First-principles data

Within DFT-PBEsol, TiO2:B (anatase, 3 B_Ti and 1 B_int in 16 formula units) (most stable configuration found, fully relaxed cell, P1 symmetry) (remark: not checked against measurements) is found to have a lowest non-acoustic phonon frequency at the gamma point (49-atom cell, LO-TO splitting omitted) of 87 cm^-1 and a highest long-wavelength optical phonon frequency (49-atom cell, no longitudinal-transverse splitting) of 1388 cm^-1.

the reaction Al(CH3CH(CH2)CH3)3Cl* + Co(tmeda)Cl* → Co(CH3CH(CH2)CH3)(tmeda)Cl* + Al(CH3CH(CH2)CH3)2Cl* on Al/Co-terminated CoAl(110) (tmeda: tetramethylethylenediamine) was studied in optB88-vdW//rev-vdW-DF2 (remark: the same calculation in rev-vdW-DF2 missed its lab check; only an estimate, as no saddle converged), where its E_act vs. separately adsorbed reactants equals 2.05 eV.

(0001)-oriented wurtzite Al0.67Sc0.33N between shorted (111)-oriented rhodium electrodes (8 cation planes thick, ordered alloy with zigzag chains of the rarer cation, fcc Rh strained to fit the film, abrupt single-domain model, polarized from bottom to top, with one N moved from the film's outermost layer into the electrode at the bottom interface, one per 83 Å², neutral cell) was studied in RPBE on r²SCAN+rVV10 geometries (remark: not checked against measurements), where its E(N moved into electrode) − E(N on its original site) equals 2.47 eV.

Within DD-RSH-CAM, N on O's site in Dy2O3 (Ia-3) (remark: the carriers may be the host's own; a charge may not be stable; a further charge may be stable; this method missed its lab check) is found to have an upper limit of the stable charge-state range of 5 e.

Within r²SCAN+rVV10, a gain peak (mostly the O-H stretch of hydrogen-bonded OH bonded to two Al and Hf; the lower in wavenumber of 2 such) in the infrared difference spectrum (after less before, reacting groups only, field normal to the surface, 20 cm-1 line width) of the step O-H* + Hf(OMe)4 → O-Hf(OMe)3* + MeOH on hydroxylated α-Al2O3(0001), with 15.3 bridging OH per nm² (1.4 nm² cell) (remark: such values missed their lab check in r2SCAN+rVV10; the product may have lower forms) is found to have a harmonic vibrational frequency of 3622 cm^-1.

Within RPBE ΔSCF on r²SCAN+rVV10 geometries, a surface Ru atom (bonded to 9 Ru, and to 2 C of the adsorbate; 0.1 Å above the adsorbate-free surface's top heavy atom) beside intact adsorbed 2,2,6,6-tetramethyl-3,5-heptanedione (enol) on clean Ru(0001) (adsorbate coverage of 0.63 per nm²) (remark: its lab check passed, but had no case like this) is found to have a Ru 3d5/2 core-level binding energy (CLBE, Fermi-level reference, aligned to one measured peak) of 279.70 eV and a ΔBE(Ru 3d5/2) vs. the substrate peak of -0.29 eV.

Within DFT (r2SCAN), Ar in an interstitial position (Ar(i)) in AlGa3P4 (P-43m) (ordered alloy) is found to have an argon Bader net charge at a total defect charge of +2 of -0.08 e and an argon Bader net charge at a total defect charge of 0 of -0.20 e.

Within r²SCAN+rVV10, the reaction O-H* + O-GaEt2* → (O)2GaEt* + C2H6 (later ligand exchange; following O-H* + GaEt3 → O-GaEt2* + C2H6; the grafted Ga is bonded to one O and one OH of the surface) on hydroxylated rutile SnO2(110) (4.7 terminal OH nm⁻², 4.7 bridging OH nm⁻²) (1.29 nm² surface cell) (remark: not checked against measurements; sensitive to the slab's thickness) is found to have a reaction energy to infinitely separated products (best site among those sampled) of 0.21 eV.

An ordered monolayer of the sulfonic acid C12H26O3S (R-SO3H → RSO3* + ½ H2, R = dodecyl) on bare Ni(111) (3.21 molecules per nm², 1 per cell) was studied in rev-vdW-DF2 (remark: not checked against measurements; uncertain by about 0.2 μB), where its spin moment change Δms of the FM slab on coating equals 0.2 μB per molecule.

Within DFT (r2SCAN), interfacial diffusion of In at the Ir(111)/α-quartz SiO2(0001) coincidence interface with O termination (surface cell ratio 13:4, misorientation 13.9°, ε1 = -0.4% and ε2 = -0.4% in SiO2) (remark: this method missed its lab check; an idealized interface; metastable, as the host can rebuild around the defect; may depend on the cell's width) is found to have an Em of the In interstitial/interstitialcy along [-101] of 1.72 eV and an Em of the In interstitial/interstitialcy along [1-21] of 1.72 eV.

Within RPBE on rescaled r²SCAN geometries, a free-standing 1.66 nm diameter [10-10] nanowire of MoP (P-6m2) (84 atoms per repeat, as Mo42P42) (remark: functionals differ widely on its moments) is found to have a Fermi-level DOS per atom of 0.767 states/(eV atom).

The reaction Pd* + 2 Cl* + 2 H(Me2amd)(g) → Pd vacancy + Pd(Me2amd)2(g) + 2 HCl(g) (Me2amd = N,N'-dimethylacetamidinate) at a top Pd atom (originally bonded to 4 Cl) on α-phase PdCl2(110) (1.55 nm² surface cell) was studied in rev-vdW-DF2//r²SCAN+rVV10 (remark: r2SCAN+rVV10 missed its lab check on which materials etch), where its overall ΔE per removed atom equals 3.73 eV.

orthorhombic antipolar HfO2 (space group No. 61, Pbca) containing yttrium on 6.25% of its cation sites and charge-balancing oxygen vacancies on 1.56% of its O sites (polar-phase (111) in-plane lattice, ε∥ = +2%, this phase in its lowest-energy epitaxial orientation, single quasirandom Hf30Y2O63 supercell) was studied in r²SCAN+rVV10 (remark: not checked against measurements), where its energy referenced to the polar Pca21 film equals -10.0 meV per formula unit.

Ni on Al's site paired with one Al vacancy in Al3Ni (Pnma) was studied in RPBE (remark: the same calculation in r2SCAN missed its lab check on diffusion in compounds; its lowest form is Ni vacancy plus 2 × Ni on Al's site; a lower path may exist; the path runs obliquely to this direction), where its migration barrier along b equals 1.02 eV, its total diffusion barrier along the b axis including defect formation, at stoichiometry and 300 °C equals 3.14 eV, its b-direction migration barrier Em (reference: lowest metastable intermediate on the path) equals 0.90 eV and its energy of the saddle point for b-axis diffusion above the unreconstructed defect configuration equals 0.87 eV.

the reaction Mo((CH3)3CN)2Cl2(g) + chd(g) → Mo(s) + C6H6(g) + 2 CH3C(CH2)CH3(g) + H2(g) + N2(g) + 2 HCl(g) (chd: 1,3-cyclohexadiene) was studied in CCSD(T) with measured sublimation enthalpies, where its change in enthalpy on reaction, ΔH, at 298 K equals 1.23 eV.

The O atom (of those within 4 Å) whose 1s level changes most at interstitial H (charge -1) in a-InGaO (In:Ga = 2:1) was studied in HSE06 ΔSCF on r²SCAN geometries (remark: not checked against measurements; a learned potential made the glass; without the cell's charged background, about 0.2 eV higher per unit of positive charge; some sites aren't minima in HSE06; some sites include a lasting rearrangement of the glass; most sites probably have a lower form), where its mean shift in O 1s core-electron binding energy (ΔCEBE) across 32 sites, measured from the oxygen average in the defect-free film equals -0.34 eV, its O 1s core-level binding energy shift relative to the O average in the defect-free film (minimum over 32 sites) equals -0.91 eV, its O 1s BE shift vs. the defect-free film's O mean (highest of 32 sites) equals 0.58 eV, its chemical shift of the O 1s binding energy with respect to its average in the defect-free film, averaged over the 10 O atoms bound to 2 In and 1 Ga equals -0.56 eV, its chemical shift of the O 1s binding energy with respect to its average in the defect-free film, averaged over the 3 O atoms bound to 2 In and 2 Ga equals -0.25 eV and its ΔEB(O 1s) relative to the O average in the defect-free film (mean of the 6 sites coordinated to 3 In) equals -0.25 eV.

The recoil ejection of SiCl2 from the surface of reconstructed amorphous SiO2 with free OH, plus 4.1 HCl per nm² (center-of-mass impulse on SiCl2 along the outward normal, with its Si atom 1.29 Å below the highest atom and 2 Si-O bonds to the substrate, cell area 1.45 nm², T = 0 K) was studied in r²SCAN+rVV10 on r²SCAN geometries (remark: not checked against measurements; a learned potential made the glass), where its single-point removal energy of neutral SiCl2 with no geometry optimization equals 10.45 eV.

A Zn atom (bonded to 4 O; 3.27 Å from the defect) at an O vacancy holding two H (charge 0; as two H on metals; the missing O was bonded to 1 Ga and 3 Zn; nearest metals Ga at 1.8 Å, Zn at 2.1 Å, Zn at 2.2 Å, Zn at 3.1 Å and Zn at 3.2 Å) in a-GaZnO (Ga:Zn = 1:2) was studied in DFT (r2SCAN) (remark: such values missed their lab check; a learned potential made the glass; includes a lasting rearrangement of the glass), where its ⁶⁷Zn NQCC (C_Q) equals -19.0 MHz and its quadrupolar asymmetry parameter ηQ equals 0.76.

the reaction NO* → N* + O* on Hf/N-terminated HfN(100) was studied in rev-vdW-DF2 (remark: not checked against measurements), where its reaction energy for separately adsorbed reactants and products equals -1.18 eV.

Within r²SCAN+rVV10//rev-vdW-DF2, CH3CH2OH* + Cl* → CH3CH2O* + HCl* on Ir(111) (7.8 Cl/nm² precoverage) (surface cell area 1.03 nm²) (remark: the same calculation in rev-vdW-DF2 missed its lab check on clean surfaces' barriers; the barrier may be too high, as the path starts above the reactants' lowest state; the layer rearranges into a higher form than its reference, and a lower one may exist; the search may have missed a lower arrangement of the layer; it binds differently on the clean surface) is found to have a transition-state destabilisation relative to the clean surface, both energies referenced to the gas (positive = less stable) of 1.26 eV.

Within DFT (r2SCAN), an O atom (bonded to 1 In, 2 Ga and 1 Zn; 3.14 Å from the defect) at an O vacancy (charge +2; the missing O was bonded to 1 In and 1 Ga; nearest metals In at 2.3 Å, Zn at 2.9 Å, Ga at 3.1 Å, In at 3.2 Å and In at 3.3 Å) in amorphous InGaZnO4 generated with a cooling rate of 3 K/ps (remark: not checked against measurements; a learned potential made the glass; includes a lasting rearrangement of the glass; without the cell's charged background, about 0.2 eV higher per unit of positive charge; with the core hole its sign may differ) is found to have an initial-state O 1s core-level binding energy shift relative to the O average in the defect-free film of 0.68 eV and an initial-state chemical shift of the O 1s XPS binding energy from the same atom's defect-free value of 0.04 eV.

A surface Zn atom (bonded to 2 O and 2 F, and to F of the adsorbate; 2.7 Å below the adsorbate-free surface's top heavy atom) beside reacted XeF2 (split into FXe (on O) and F (on Zn)) on fluorinated wurtzite ZnO(10-10) (F coverage 11.9 nm⁻²) (adsorbate coverage of 0.75 per nm²) was studied in r²SCAN ΔSCF on r²SCAN+rVV10 geometries (remark: its lab check passed, but had no case like this; the surface is metastable, as it has a lower form; other products may be lower), where its ΔBE(Zn 2p3/2) vs. the substrate peak equals 0.70 eV, its Zn 2p3/2 initial-state shift vs. the substrate line equals 0.26 eV and its Zn 2p3/2 XPS shift due to final-state effects, measured from the substrate's own peak equals 0.44 eV.

Within hybrid DFT (HSE06), Mg on Si's site in 3C-SiC (F-43m) (net spin 3 μB at charge +1 and 2 μB at charge 0) is found to have a configuration coordinate displacement ΔQ for the +1/0 transition of 0.77 amu^½ Å and a maximum ionic displacement between the +1 and 0 charge states of 0.06 Å.

Within RPBE on r²SCAN geometries, vacancy-mediated migration of Mn in Al3Ti (I4/mmm) (from substitutional Mn on the Al sublattice plus an Al vacancy, the most stable pair having Mn on an Ti site) (remark: not checked against measurements; a lower, disordered structure isn't counted; an upper bound; activation energies built on it missed their lab check) is found to have an in-plane migration barrier, (001) plane of 0.90 eV, an upper limit on the migration energy for diffusion in all three dimensions of 1.32 eV and a highest transition-state energy among the impurity hops, referenced to the ground-state impurity–vacancy complex of 0.80 eV.